Computed values

Formula & Symmetry & Case & Method & Remark & E$_{surf}$ [J/m2] & measured \\
\hline
(10$\bar{1}$0)-oriented PdCo$_2$Si$_6$ surface & No. 164 & slab thickness = 6.5 Å & CHGNet 0.3.0 (machine-learned potential) & - & 1.11 & - \\
Ga2AlPAs2 & I-4m2 & (100) surface, 5.9 Å film & GGA-PBEsol & - & 0.83 & - \\
CdZnO2 & P3m1 & (11-20) surface, 8.4 Å film & SevenNet-0 (machine-learned potential) & - & 0.58 & - \\
hexagonal ReB2 & P63/mmc & (10-10) surface, 10.0 Å film & GGA-PBEsol & - & 3.56 & - \\
MnP-type PdSi & Pnma & (010) surface, 8.6 Å film & GGA-PBEsol & - & 1.62 & - \\
(100)-oriented KMgAs surface & No. 129 & slab thickness = 9.2 Å & PET-OMat-S+D3(BJ) (machine-learned potential) & - & 0.69 & - \\
(11$\bar{2}$0)-oriented YZnPO surface & No. 166 & slab thickness = 3.8 Å & GGA-PBE & doubtful: it includes the strain energy of another functional's geometry & 0.95 & - \\
trigonal Te & P3121 & (10-11) surface, 19.2 Å film & WC & doubtful: it includes the strain energy of another functional's geometry & 0.30 & - \\
(110)-oriented half-Heusler lithium zinc phosphide surface & - & slab thickness = 10.2 Å & GGA-PBE & - & 0.59 & - \\
(11$\bar{2}$0)-oriented CaCd$_2$As$_2$ surface & No. 164 & slab thickness = 8.7 Å & PET-MAD-S 1.6+D3(BJ) (machine-learned potential) & - & 0.93 & - \\
(110)-oriented Au$_5$Ag surface & No. 12 & slab thickness = 10.9 Å & GGA-PBE & doubtful: it includes the strain energy of another functional's geometry & 0.99 & - \\
(0001)-oriented β-trisilicon tetranitride surface & No. 176 & slab thickness = 4.4 Å & PBE+D3(BJ) & doubtful: it includes the strain energy of another functional's geometry & 3.28 & Si3N4 (phase not stated): mean surface energy = 1.8 J/m² (clean powder surface) \\
(110)-oriented chalcopyrite magnesium silicon nitride surface & No. 122 & slab thickness = 14.7 Å & MACE-MPA-0 (machine-learned potential) & - & 2.26 & - \\
(10$\bar{1}$0)-oriented vanadium aluminium carbide MAX phase surface & - & slab thickness = 10.1 Å & MACE-MPA-0 (machine-learned potential) & - & 3.00 & - \\
(100)-oriented BaFe$_2$S$_4$ surface & No. 87 & slab thickness = 3.6 Å & r2SCAN+rVV10 & doubtful: it includes the strain energy of another functional's geometry & 0.48 & - \\
(001)-oriented rock salt stannous selenide surface & - & slab thickness = 9.0 Å & SCAN & - & 0.26 & - \\
WC-type NbN & P-6m2 & (11-20) surface, 5.9 Å film & PET-MAD-S 1.6 (machine-learned potential) & - & 3.24 & - \\
(10$\bar{1}$0)-oriented hcp palladium surface & - & slab thickness = 14.4 Å & revPBE & - & 1.17 & Pd (fcc, Fm-3m): mean surface energy = 2.1 J/m² \\
rock-salt MgSe & Fm-3m & (001) surface, 16.3 Å film & PET-OMAD-S (machine-learned potential) & - & 0.37 & - \\
zinc-blende InP & F-43m & (110) surface, 10.4 Å film & GGA-PBEsol & - & 0.69 & surface energy = 0.86 J/m² (single crystal, (110) face, indentation bend fracture) \\
MgAl2 & Cmcm & (100) surface, 8.3 Å film & GGA-PBE & - & 0.84 & - \\
(11$\bar{2}$0)-oriented Nb$_2$CN surface & No. 156 & slab thickness = 5.0 Å & vdW-DF-C09 & doubtful: it includes the strain energy of another functional's geometry & 1.78 & - \\
LiLaVO4 & P4/nmm & (100) surface, 5.7 Å film & PET-OMat-S (machine-learned potential) & - & 0.85 & - \\
ScInO3 & R3c & (11-20) surface, 8.1 Å film & GGA-PBEsol & - & 1.41 & - \\